- orthorhombic Bi2ZrS5 (Cmcm): r2SCAN+rVV10 theoretical smallest direct gap including spin–orbit coupling (SOC) 1.30 eV
- ZnAl2Te3Se (P1): r2SCAN+rVV10 theoretical smallest direct gap including spin–orbit coupling (SOC) 1.96 eV
- triclinic bismuth triazide (Bi(N3)3) (P-1): r2SCAN+rVV10 theoretical smallest direct gap including spin–orbit coupling (SOC) 2.01 eV
- Tl2BaTiS4 (Pmn21): r2SCAN+rVV10 theoretical smallest direct gap including spin–orbit coupling (SOC) 2.02 eV
- Cs6Au2ClF3 (C2/m): r2SCAN+rVV10 theoretical smallest direct gap including spin–orbit coupling (SOC) 1.88 eV
- orthorhombic LaBiF6 (Amm2): r²SCAN theoretical smallest direct gap including spin–orbit coupling (SOC) 4.66 eV
- CsTl2BiF6 (P21/c): r²SCAN theoretical smallest direct gap including spin–orbit coupling (SOC) 3.94 eV
- Ca2AuBi (Fm-3m): r2SCAN+rVV10 theoretical smallest direct gap including spin–orbit coupling (SOC) 0.05 eV
- orthorhombic Cs3ScBi2 (Ibam): r2SCAN+rVV10 theoretical smallest direct gap including spin–orbit coupling (SOC) 0.55 eV
- monoclinic AgAuBr4 (C2/c): r2SCAN+rVV10 theoretical smallest direct gap including spin–orbit coupling (SOC) 0.81 eV
- NaAc(SO4)2 (P-1): r²SCAN theoretical smallest direct gap including spin–orbit coupling (SOC) 6.70 eV
- tetragonal NaCa2SbO (P4/mmm): r²SCAN theoretical smallest direct gap including spin–orbit coupling (SOC) 0.88 eV
- hexagonal NaTaS2 (P6_3/mmc): r²SCAN theoretical smallest direct gap including spin–orbit coupling (SOC) 1.50 eV
- monoclinic Ac2GeF8 (C2): r²SCAN theoretical smallest direct gap including spin–orbit coupling (SOC) 5.21 eV
- C8H6IN3 (Pna21): r2SCAN+rVV10 theoretical smallest direct gap including spin–orbit coupling (SOC) 3.24 eV
- Ca2BiSbO6 (P21/m): r²SCAN theoretical smallest direct gap including spin–orbit coupling (SOC) 1.33 eV
- tetragonal TlAgAu2F8 (I-4): r²SCAN theoretical smallest direct gap including spin–orbit coupling (SOC) 1.80 eV
- orthorhombic LiYAc2S5 (Cmc2_1): r²SCAN theoretical smallest direct gap including spin–orbit coupling (SOC) 1.60 eV
- monoclinic CuHgI2 (P2/m): r2SCAN+rVV10 theoretical smallest direct gap including spin–orbit coupling (SOC) 0.79 eV
- AcP3O9 (C2221): r²SCAN theoretical smallest direct gap including spin–orbit coupling (SOC) 6.12 eV
- orthorhombic CaAu2SnSe4 (I222): r2SCAN+rVV10 theoretical smallest direct gap including spin–orbit coupling (SOC) 1.42 eV
- trigonal AlSnTaO6 (P-31c): r²SCAN theoretical smallest direct gap including spin–orbit coupling (SOC) 3.60 eV
- orthorhombic Cs2TiTeSe2 (Cmcm): r2SCAN+rVV10 theoretical smallest direct gap including spin–orbit coupling (SOC) 1.10 eV
- rhombohedral Tl6PbBr8 (R-3): r2SCAN+rVV10 theoretical smallest direct gap including spin–orbit coupling (SOC) 2.76 eV